An ordered monolayer of the alcohol C12H26O (R-OH → RO* + ½ H2, R = dodecyl) on clean copper (111) surface (3.64 molecules per nm², 1 per cell) was studied in r²SCAN+rVV10 on rev-vdW-DF2 geometries (remark: this kind of calculation missed its lab check; such changes were mostly too negative), where its work-function modification Δϕ due to the coating equals -1.55 eV.
An O atom (bonded to 3 In at 2.12 to 2.15 Å) in a-In–Ga–Zn–O with cation ratio In:Ga:Zn = 3:1:1 (defect-free, quenched sample 3) was studied in r2SCAN (remark: such values missed their lab check; a learned potential made the glass), where its C_Q(¹⁷O) equals 4.65 MHz and its electric field gradient asymmetry parameter equals 0.31.
Within LAK + Boltzmann transport with a constant mean free path, Cu$_4$Zr$_3$Si$_4$ (space group Immm, no. 71) (r2SCAN structure, axes a < b < c) (remark: the same calculation in r2SCAN missed its lab check) is found to have a single-band carrier concentration at 295 K from the absolute value of the mean R$_H$ of 2.46 ×10²² cm⁻³ and a 295 K Hall mobility per nm of MFP of 1.38 cm2/V·s.
CF3C2H4SH adsorbed on methylated amorphous SiO2 (a model of SiOCH), with 2.8 Si-CH3 and 1.4 OH per nm² (1.45 nm² cell) was studied in HSE06-D3(BJ)//r²SCAN+rVV10 (remark: not checked against measurements; one patch of a glass that a learned potential made; the slab may have a lower form), where its ΔE$_{ads}$ for the molecularly adsorbed state (negative = stable) equals -0.74 eV.